Simulation summary

| Formula | Space group | System | Functional | Remark | DOS within ~0.4 eV of E_F [states/eV per atom] |
|---|---|---|---|---|---|
| Mo2WGe4Si2 | Fmm2, no. 42 | substitutional carbon on the germanium site (next to 4 Ge, 2 Mo, 1 Si and 3 W), doped with 25% carbon | r2SCAN | - | 0.357 |
| Sn2In2AgAu7 | C2/m, no. 12 | substitutional bismuth on the tin site, 1 in every 4 substituted | AM05 | doubtful | 0.354 |